Q: What does MACE-MPA-0 (machine-learned potential) give for PbB2SnO6 [R-3]?
A: The elastic tensor component C$_{44}$ is 39.52 GPa, the isotropic Poisson ratio (VRH) is 0.314, the longitudinal sound velocity v$_l$ (polycrystalline) is 5.402 km s⁻¹, the v$_t$ (polycrystal) is 2.811 km s⁻¹ and the Debye temperature from elastic constants is 403.1 K.

Q: What does PET-OMAD-S+D3(BJ) (machine-learned potential) give for Cd2Zn3STe4 [R3m]?
A: The elastic tensor component C$_{44}$ is 3.48 GPa and the isotropic Poisson ratio (VRH) is 0.408.

Task: estimate the LDA result for InIr$_2$Mg [Fm$\bar{3}$m].
Answer: elastic tensor component C$_{44}$ 120.9 GPa, isotropic Poisson ratio (VRH) 0.300, longitudinal sound velocity v$_l$ (polycrystalline) 4.754 km s⁻¹, v$_t$ (polycrystal) 2.541 km s⁻¹ and Debye temperature from elastic constants 340.4 K

Q: What does GFN1-xTB (tight binding) give for ordered GaP$_{0.2}$As$_{0.6}$Sb$_{0.2}$ [R3m]?
A: The elastic tensor component C$_{44}$ is 22.78 GPa, the isotropic Poisson ratio (VRH) is 0.323, the Vickers hardness (empirical model) is 3.516 GPa, the longitudinal sound velocity v$_l$ (polycrystalline) is 4.266 km s⁻¹, the v$_t$ (polycrystal) is 2.183 km s⁻¹ and the Debye temperature from elastic constants is 250.1 K.

Q: What does SevenNet-0 (machine-learned potential) give for TaLaCa$_2$O$_6$ [R$\bar{3}$]?
A: The elastic tensor component C$_{44}$ is 47.64 GPa, the isotropic Poisson ratio (VRH) is 0.302, the longitudinal sound velocity v$_l$ (polycrystalline) is 5.791 km s⁻¹, the v$_t$ (polycrystal) is 3.084 km s⁻¹ and the Debye temperature from elastic constants is 418.4 K.

Q: What does LDA give for In$_3$As$_2$P [I$\bar{4}$m2]?
A: The elastic tensor component C$_{44}$ is 39.45 GPa, the isotropic Poisson ratio (VRH) is 0.297, the Vickers hardness (empirical model) is 4.481 GPa, the longitudinal sound velocity v$_l$ (polycrystalline) is 4.325 km s⁻¹, the v$_t$ (polycrystal) is 2.322 km s⁻¹ and the Debye temperature from elastic constants is 259.2 K.

Q: What does PET-OMAD-S (machine-learned potential) give for AlGa$_2$Tl$_2$Sb$_5$ [R3m]?
A: The elastic tensor component C$_{44}$ is 16.10 GPa, the isotropic Poisson ratio (VRH) is 0.310, the longitudinal sound velocity v$_l$ (polycrystalline) is 3.317 km s⁻¹, the v$_t$ (polycrystal) is 1.740 km s⁻¹ and the Debye temperature from elastic constants is 183.0 K.

Task: estimate the HSE06 result for NiRuSc$_2$ [P4/mmm].
Answer: elastic tensor component C$_{44}$ 51.86 GPa, isotropic Poisson ratio (VRH) 0.284, longitudinal sound velocity v$_l$ (polycrystalline) 5.790 km s⁻¹, v$_t$ (polycrystal) 3.177 km s⁻¹ and Debye temperature from elastic constants 418.4 K

Q: What does PBEsol give for AlNiAgTi [F$\bar{4}$3m]?
A: The elastic tensor component C$_{44}$ is 75.15 GPa, the orientationally averaged unscreened plasma frequency is 3.346 eV, the product of resistivity and electron mean free path, averaged over directions is 15.47 10⁻¹⁶ Ω m² and the isotropic Poisson ratio (VRH) is 0.382.

Task: estimate the SevenNet-0 (machine-learned potential) result for SnIn$_2$CuSr [I4mm].
Answer: elastic tensor component C$_{44}$ 4.61 GPa, isotropic Poisson ratio (VRH) 0.415, longitudinal sound velocity v$_l$ (polycrystalline) 2.841 km s⁻¹, v$_t$ (polycrystal) 1.082 km s⁻¹ and Debye temperature from elastic constants 123.6 K

Q: What does PET-MAD-S 1.6+D3(BJ) (machine-learned potential) give for AuCs$_4$RbP$_2$ [R$\bar{3}$m]?
A: The elastic tensor component C$_{44}$ is 2.88 GPa, the isotropic Poisson ratio (VRH) is 0.358, the longitudinal sound velocity v$_l$ (polycrystalline) is 2.175 km s⁻¹, the v$_t$ (polycrystal) is 1.021 km s⁻¹ and the Debye temperature from elastic constants is 103.5 K.

Task: estimate the PET-OMat-S+D3(BJ) (machine-learned potential) result for Al$_2$In$_3$P$_3$N$_2$ [R3m].
Answer: elastic tensor component C$_{44}$ 26.18 GPa, isotropic Poisson ratio (VRH) 0.352, Vickers hardness (empirical model) 4.223 GPa, longitudinal sound velocity v$_l$ (polycrystalline) 5.206 km s⁻¹, v$_t$ (polycrystal) 2.489 km s⁻¹ and Debye temperature from elastic constants 311.7 K

Q: What does PBEsol give for ordered InP$_{0.25}$As$_{0.25}$Sb$_{0.5}$ [R3m]?
A: The elastic tensor component C$_{44}$ is 20.62 GPa, the isotropic Poisson ratio (VRH) is 0.302, the Vickers hardness (empirical model) is 3.412 GPa, the longitudinal sound velocity v$_l$ (polycrystalline) is 3.813 km s⁻¹, the v$_t$ (polycrystal) is 2.029 km s⁻¹ and the Debye temperature from elastic constants is 215.8 K.

Task: estimate the PET-OMat-S (machine-learned potential) result for Pd2Tl3 [P-3m1].
Answer: elastic tensor component C$_{44}$ 15.18 GPa, isotropic Poisson ratio (VRH) 0.391, longitudinal sound velocity v$_l$ (polycrystalline) 2.610 km s⁻¹, v$_t$ (polycrystal) 1.104 km s⁻¹ and Debye temperature from elastic constants 130.5 K

Task: estimate the PET-OMAD-S+D3(BJ) (machine-learned potential) result for ZnYNS [R$\bar{3}$m].
Answer: elastic tensor component C$_{44}$ 9.67 GPa and isotropic Poisson ratio (VRH) 0.330

Q: What does PET-MAD-S 1.6 (machine-learned potential) give for W$_3$Nb$_2$Zr [P4/mmm]?
A: The elastic tensor component C$_{44}$ is 46.63 GPa, the isotropic Poisson ratio (VRH) is 0.363, the longitudinal sound velocity v$_l$ (polycrystalline) is 4.181 km s⁻¹, the v$_t$ (polycrystal) is 1.936 km s⁻¹ and the Debye temperature from elastic constants is 249.6 K.